DFT results

Compound	Space group	System	Theory	Remark	Surface energy σ [J/m²]
Dy15 O25 Tl1	P1	(3-11) slab	r2SCAN	-	1.04
C2 Ga1 V5	Immm	(010) slab	r2SCAN	-	2.79
Ge6 Pt11	Imm2	(211) slab	r2SCAN	-	1.20
SnO2	Pbcn	(100) surface	r2SCAN+rVV10	-	1.75
O9 Y1 Zr4	P1	(10-1) slab	r2SCAN+rVV10	-	1.06
Ge2 Rh2 Tm1	I4/mmm	(001) slab	r2SCAN	-	1.25
CoMnSnF6	R3	(11-23) surface	r2SCAN	-	0.39
Zr5Cd4SnB8	R3m	(0001) surface	r2SCAN	-	0.60
CsPt3In2Ga2	P4mm	(001) surface, another cut	r2SCAN+rVV10	-	0.57
RuPtAs	Fm-3m	(111) surface	r2SCAN+rVV10	-	1.70
Ga1 Nb1 O6 Sr2	I4/m	(211) slab	r2SCAN	-	1.35
N2 Sn1 Ti3	P6_3/mmc	(10-10) slab	r2SCAN	-	1.36
Ac3 N1 Sb2	Pnma	(001) slab	r2SCAN	-	0.67
Co2 Fe1 Mn1	P4/mmm	(103) slab	r2SCAN	-	2.59
Ge1 Hf1 O9 Sr3 Ti1	P3m1	(01-12) slab	r2SCAN	-	1.24
Al1 Cu2 Sr2	Immm	(310) slab	r2SCAN	-	0.67
Ge5 Y2	Pmmn	(111) slab	r2SCAN	-	0.93
Hf1 N1 Te1	P4/nmm	(102) slab	r2SCAN	perhaps lowered by a distortion	0.18
B2 N2 O3 Sn1 Ti1	P312	(2-1-13) slab	r2SCAN	-	1.24
ordered Hf0.5Ti0.5Al	I4/mmm	(112) slab	r2SCAN	-	1.73
ordered Hg0.5Cd1.5Ta2O7	Pmna	(010) slab	r2SCAN	-	1.33
Co1 Ga2 Mg1	Pnma	(111) slab, without spin polarization	r2SCAN	-	1.28
Ag1 Cs2 Te4 V1	Fddd	(012) slab	r2SCAN+rVV10	-	0.24
Co3 Cu2 Hf3 Sb3 Sc2 Sn2	R3m	(01-15) slab, without spin polarization	r2SCAN	may be polar	1.79
H2 O1 Zn1	P3m1	(10-11) slab	r2SCAN	-	0.31
C2 Hf3 Pb2	P-3m1	(0001) slab	r2SCAN	-	0.13
Ni1 Ti1 Zn2	F-43m	(331) slab, without spin polarization	r2SCAN	-	1.88
Ag1 Be5 Cu9 Si5 Te20	I-4	(211) slab	r2SCAN+rVV10	may be polar	0.62
Al1 Si5 Zr3	Cmcm	(010) slab	r2SCAN	-	1.67
Cu4 Dy2 Na2 S9 Sc2	C2/m	(101) slab	r2SCAN	-	0.62
cubic perovskite SrNbO3	Pm-3m	(110) surface	r2SCAN+rVV10	-	1.69
Co6 Ir1 Rh5 Ta4	I-4m2	(110) slab	r2SCAN	-	2.72